Calculated properties

trigonal SrMg2Sb2(10-11)/trigonal SrMg2Bi2(10-11) interface
functional: r²SCAN+rVV10
work of separation: 1.04 J/m²
shortest distance across: 2.85 Å
interface dipole: -0.148 eV

P42/mnm RuO2(100) on Pbcn AlTaO4(010)
functional: r²SCAN+rVV10
remark: this method failed a lab check: work of separation
work of separation: 1.10 J/m²

orthorhombic CoB(001)/TiO2(110) (P4_2/mnm) interface
functional: r²SCAN+rVV10
remark: this method failed a lab check: work of separation
work of separation: 1.29 J/m²

rock-salt NaH(100)/tetragonal SnO2(100) interface
functional: r²SCAN+rVV10
work of separation: 0.369 J/m²
shortest distance across: 2.41 Å
interface dipole: -1.43 eV

orthorhombic BaTiO3(100)/orthorhombic Bi2TeO5(100) interface
functional: r²SCAN+rVV10
work of separation: 1.28 J/m²
shortest distance across: 2.08 Å

orthorhombic LaRh(010)/cubic BaSnO3(100) interface
functional: r²SCAN+rVV10
remark: this method failed a lab check: work of separation
work of separation: 3.64 J/m²

pyrite-type PdAs2(100)/cubic HfN(100) interface
functional: r²SCAN+rVV10
work of separation: 2.09 J/m²
shortest distance across: 2.63 Å
contact potential: 3.07 eV

Cmcm YSi(001) on Fm-3m MgO(100)
functional: r²SCAN+rVV10
remark: this method failed a lab check: work of separation
work of separation: 0.659 J/m²

fcc Cu(111)/rutile IrO2(110) interface, coincidence cell 3
functional: r²SCAN+rVV10
work of separation: 2.31 J/m²
shortest distance across: 1.89 Å
contact potential: -1.07 eV

cubic TmAu(100)/hexagonal ZnO(10-10) interface
functional: r²SCAN+rVV10
remark: this method failed a lab check: work of separation
work of separation: 2.92 J/m²

Cu(001) on a HfO2(101) (tetragonal zirconia structure) substrate
functional: r²SCAN+rVV10
remark: this method failed a lab check: a work of adhesion's change between two substrates
work of separation: 1.08 J/m²
work of adhesion (at most twice the metal's surface energy): 1.08 J/m²
contact angle: 118 degrees

Fm-3m Pt(111) on P63/mmc Nb4AlC3(0001), fit 2
functional: r²SCAN+rVV10
work of separation: 5.64 J/m²
shortest distance across: 2.55 Å
contact potential: 1.30 eV

rutile RuO2(100)/tetragonal GeO2(110) interface, coincidence cell 2
functional: r²SCAN+rVV10
remark: this method failed a lab check: work of separation
work of separation: 0.392 J/m²

hexagonal Sr(0001)/rhombohedral NaRhO2(10-14) interface
functional: r²SCAN+rVV10
remark: this method failed a lab check: work of separation
work of separation: 1.93 J/m²

hexagonal Hf5Si3(10-10)/cubic NaCl(110) interface
functional: r²SCAN+rVV10
remark: this method failed a lab check: work of separation
work of separation: 0.872 J/m²

orthorhombic perovskite NaMgF3(001)/orthorhombic GdAlO3(001) interface
functional: r²SCAN+rVV10
work of separation: 2.46 J/m²
shortest distance across: 1.95 Å
interface dipole: -0.564 eV

W(110) on a N-terminated TaN(0001) (tungsten carbide structure) substrate
functional: r²SCAN+rVV10
work of separation: 5.77 J/m²
work of adhesion (at most twice the metal's surface energy): 5.77 J/m²
contact angle: 61.7 degrees
spacing: 1.52 Å

Fm-3m BaF2(111) on P-3m1 MgCl2(0001)
functional: r²SCAN+rVV10
work of separation: 0.183 J/m²
shortest distance across: 3.06 Å
interface dipole: 0.243 eV

Pm-3m TaIr3(110) on Fm-3m CoSi2(110)
functional: r²SCAN+rVV10
work of separation: 5.17 J/m²
shortest distance across: 2.35 Å
contact potential: -0.234 eV

cubic TiC(100)/hexagonal Ti2AlC(0001) interface
functional: r²SCAN+rVV10
work of separation: 4.04 J/m²
shortest distance across: 2.19 Å
contact potential: -0.222 eV

rock-salt KF(100)/tetragonal SrWO4(001) interface
functional: r²SCAN+rVV10
work of separation: 0.553 J/m²
shortest distance across: 2.49 Å
interface dipole: -1.50 eV

cubic TiN(100)/rock-salt ErAs(100) interface, coincidence cell 2
functional: r²SCAN+rVV10
work of separation: 1.19 J/m²
shortest distance across: 2.58 Å
contact potential: -1.41 eV

δ-Ni2Si(101)/hexagonal Li3As(0001) interface
functional: r²SCAN+rVV10
remark: this method failed a lab check: work of separation
work of separation: 1.35 J/m²

trigonal TiS2(0001)/cubic PbS(100) interface
functional: r²SCAN+rVV10
work of separation: 0.466 J/m²
shortest distance across: 3.25 Å
interface dipole: 1.37 eV